[MACE-MPA-0 (machine-learned potential)] tetragonal TiBi2 [I4/mcm]: shear modulus (Hill average) = 34.04 GPa, Young's modulus (Hill average) = 87.03 GPa, elastic constant C11 = 117.4 GPa, elastic constant C12 = 36.62 GPa, elastic constant C13 = 39.80 GPa, elastic constant C33 = 122.2 GPa
[SevenNet-l3i5 (machine-learned potential)] SrBe2PAs [I4mm]: shear modulus (Hill average) = 22.79 GPa, Young's modulus (Hill average) = 60.60 GPa, elastic constant C11 = 126.5 GPa, elastic constant C12 = 20.61 GPa, elastic constant C13 = 40.73 GPa, elastic constant C33 = 80.25 GPa
[PET-OMat-S (machine-learned potential)] tetragonal CaPdAuGa2 [P4/nmm]: shear modulus (Hill average) = 15.69 GPa, Young's modulus (Hill average) = 43.90 GPa, elastic constant C11 = 81.23 GPa, elastic constant C12 = 58.00 GPa, elastic constant C13 = 75.60 GPa, elastic constant C33 = 104.8 GPa
[MACE-MPA-0 (machine-learned potential)] orthorhombic La4Cd2Zn2Sb3PO4 [Fmm2]: shear modulus (Hill average) = 28.56 GPa, Young's modulus (Hill average) = 75.29 GPa, highest zone-centre vibration of the computed cell = 464.6 cm⁻¹, energy of mixing from La2CdZnSb2O2 and La2CdZnP2O2 in the P-4m2 structure = 11.50 meV/atom, Poisson's ratio (Hill average) = 0.318, longitudinal speed of sound in a polycrystal = 4.028 km/s
[SevenNet-l3i5 (machine-learned potential)] orthorhombic Y3ScPd8Cu4 [Immm]: shear modulus (Hill average) = 28.60 GPa, Young's modulus (Hill average) = 79.15 GPa, highest zone-centre vibration of the computed cell = 202.4 cm⁻¹, energy of mixing from ScPd2Cu and YPd2Cu in the I4/mmm structure = -0.641 meV/atom, Poisson's ratio (Hill average) = 0.384, longitudinal speed of sound in a polycrystal = 4.188 km/s
[HSE06] CuBSTe [I212121]: shear modulus (Hill average) = 44.60 GPa, Young's modulus (Hill average) = 113.3 GPa, Poisson's ratio (Hill average) = 0.270, longitudinal speed of sound in a polycrystal = 5.079 km/s, transverse speed of sound in a polycrystal = 2.851 km/s, elastic Debye temperature = 362.4 K
[PET-MAD-S 1.6 (machine-learned potential)] monoclinic Au8Ag2InSn [C2/m]: shear modulus (Hill average) = 11.28 GPa, Young's modulus (Hill average) = 32.63 GPa, highest zone-centre vibration of the computed cell = 137.1 cm⁻¹, energy of mixing from Au4AgIn and Au4AgSn in the C2/m structure = 0.208 meV/atom, Poisson's ratio (Hill average) = 0.446, longitudinal speed of sound in a polycrystal = 2.764 km/s
[PET-OMAD-S (machine-learned potential)] monoclinic InAu5Sb2 [P2_1/m]: shear modulus (Hill average) = 12.70 GPa, Young's modulus (Hill average) = 36.06 GPa, Poisson's ratio (Hill average) = 0.420, longitudinal speed of sound in a polycrystal = 2.652 km/s, transverse speed of sound in a polycrystal = 0.985 km/s, elastic Debye temperature = 120.1 K
[MACE-MPA-0 (machine-learned potential)] tetragonal RhAl4Ge [I4_1/amd]: shear modulus (Hill average) = 34.64 GPa, Young's modulus (Hill average) = 92.04 GPa, elastic constant C11 = 117.3 GPa, elastic constant C12 = 76.99 GPa, elastic constant C13 = 70.51 GPa, elastic constant C33 = 135.3 GPa
[EAM (force field)] TaAlCu4 [F-43m]: shear modulus (Hill average) = 49.67 GPa, Young's modulus (Hill average) = 129.8 GPa, elastic constant C11 = 158.9 GPa, elastic constant C12 = 88.03 GPa, elastic constant C44 = 62.30 GPa, highest zone-centre vibration of the computed cell = 370.1 cm⁻¹
[MACE-MPA-0 (machine-learned potential)] V2WSiGe5 [P1]: shear modulus (Hill average) = 118.5 GPa, Young's modulus (Hill average) = 289.7 GPa, highest zone-centre vibration of the computed cell = 332.5 cm⁻¹, energy of mixing from V2WSi6 and V2WGe6 in the C222 structure = 15.54 meV/atom, Poisson's ratio (Hill average) = 0.222, longitudinal speed of sound in a polycrystal = 6.205 km/s
[SevenNet-l3i5 (machine-learned potential)] monoclinic Zr8Ir3Rh3Co2 [Cm]: shear modulus (Hill average) = 24.33 GPa, Young's modulus (Hill average) = 69.23 GPa, highest zone-centre vibration of the computed cell = 204.3 cm⁻¹, energy of mixing from Zr4Rh3Co and Zr4Ir3Co in the Pm structure = -7.756 meV/atom, Poisson's ratio (Hill average) = 0.422, longitudinal speed of sound in a polycrystal = 4.275 km/s
[PET-OMAD-S (machine-learned potential)] orthorhombic Zr4AlN2 [Cmcm]: shear modulus (Hill average) = 91.32 GPa, Young's modulus (Hill average) = 228.8 GPa, Poisson's ratio (Hill average) = 0.253
[vdW-DF2] cubic RbKNaCuF6 [F-43m]: shear modulus (Hill average) = 26.61 GPa, Young's modulus (Hill average) = 67.07 GPa, highest zone-centre vibration of the computed cell = 458.2 cm⁻¹, largest spin moment on one atom = 1.056 μB, Poisson's ratio (Hill average) = 0.260, longitudinal speed of sound in a polycrystal = 4.801 km/s
[MACE-MPA-0 (machine-learned potential)] orthorhombic NaSiGe5 [Cmc2_1] (remark: doubtful: it relaxed to a cell whose proportions differ from the given one's by over 8%): shear modulus (Hill average) = 23.74 GPa, Young's modulus (Hill average) = 61.79 GPa, highest zone-centre vibration of the computed cell = 294.1 cm⁻¹, energy of mixing from NaSi6 and NaGe6 in the Cmcm structure = 6.828 meV/atom, Poisson's ratio (Hill average) = 0.301, longitudinal speed of sound in a polycrystal = 4.317 km/s
[PET-OMat-S (machine-learned potential)] cubic VCrRuGa [F-43m]: shear modulus (Hill average) = 83.23 GPa, Young's modulus (Hill average) = 215.1 GPa, elastic constant C11 = 246.7 GPa, elastic constant C12 = 135.2 GPa, elastic constant C44 = 108.9 GPa, Poisson's ratio (Hill average) = 0.292
[PET-OMat-S (machine-learned potential)] monoclinic Zr3Ti5Cd4Au4 [Pm]: shear modulus (Hill average) = 38.82 GPa, Young's modulus (Hill average) = 103.2 GPa, highest zone-centre vibration of the computed cell = 249.9 cm⁻¹, energy of mixing from Ti2CdAu and Zr2CdAu in the P21/m structure = 17.59 meV/atom, Poisson's ratio (Hill average) = 0.330, longitudinal speed of sound in a polycrystal = 4.026 km/s
[PET-OMat-S (machine-learned potential)] monoclinic Ni3Ge4 [C2/m]: shear modulus (Hill average) = 54.13 GPa, Young's modulus (Hill average) = 141.9 GPa, Poisson's ratio (Hill average) = 0.310, longitudinal speed of sound in a polycrystal = 5.068 km/s, transverse speed of sound in a polycrystal = 2.657 km/s, elastic Debye temperature = 363.4 K
[PET-MAD-S 1.6 (machine-learned potential)] Ti4InSnC2 [P-6m2]: shear modulus (Hill average) = 89.45 GPa, Young's modulus (Hill average) = 215.7 GPa, elastic constant C11 = 244.7 GPa, elastic constant C12 = 68.44 GPa, elastic constant C13 = 60.38 GPa, elastic constant C33 = 231.1 GPa
[PET-OMAD-S (machine-learned potential)] monoclinic Sn6Si3Ge [Cm]: shear modulus (Hill average) = 23.62 GPa, Young's modulus (Hill average) = 61.42 GPa, highest zone-centre vibration of the computed cell = 426.9 cm⁻¹, energy of mixing from Sn3Si2 and Sn3Ge2 in the Imm2 structure = 0.078 meV/atom, Poisson's ratio (Hill average) = 0.300, Vickers hardness (empirical estimate) = 3.567 GPa
[SevenNet-l3i5 (machine-learned potential)] Ta3WAs4 [Cc] (remark: doubtful: it relaxed to a cell whose proportions differ from the given one's by over 8%): shear modulus (Hill average) = 58.76 GPa, Young's modulus (Hill average) = 156.1 GPa, highest zone-centre vibration of the computed cell = 245.2 cm⁻¹, energy of mixing from WAs and TaAs in the Pnma structure = -13.60 meV/atom, Poisson's ratio (Hill average) = 0.328, longitudinal speed of sound in a polycrystal = 4.330 km/s
[PBEsol] tetragonal Cs2CuMnCl6 [I4/mmm]: shear modulus (Hill average) = 11.76 GPa, Young's modulus (Hill average) = 28.37 GPa, elastic constant C11 = 27.99 GPa, elastic constant C12 = 5.53 GPa, elastic constant C13 = 9.70 GPa, elastic constant C33 = 44.19 GPa
[PET-OMat-S (machine-learned potential)] hexagonal Mg2PtSn [P6_3/mmc]: shear modulus (Hill average) = 34.12 GPa, Young's modulus (Hill average) = 90.42 GPa, elastic constant C11 = 154.4 GPa, elastic constant C12 = 107.6 GPa, elastic constant C13 = 29.41 GPa, elastic constant C33 = 149.1 GPa
[PBEsol] orthorhombic BaMgSi [Pnma]: shear modulus (Hill average) = 25.93 GPa, Young's modulus (Hill average) = 63.58 GPa, Poisson's ratio (Hill average) = 0.226, longitudinal speed of sound in a polycrystal = 4.314 km/s, transverse speed of sound in a polycrystal = 2.566 km/s, elastic Debye temperature = 283.1 K